Calculated properties

## wurtzite gallium nitride, Sr$_\text{Ga}$ center, charge +1, spin 1, about Cs symmetry, nucleus: Ga with 4 N at 1.93 to 1.95 Å, 4.64 Å from the atom with the most spin, mean of 2 alike
HSE06 results
quadrupole coupling eQVzz/h of ⁶⁹Ga: -5.90 MHz
field-gradient asymmetry η: 0.62
net spin on the atom (in its Voronoi cell): 0.003 electrons
net p spin on the atom (in its PAW sphere): 0.004 electrons
net d spin on the atom (in its PAW sphere): 0.002 electrons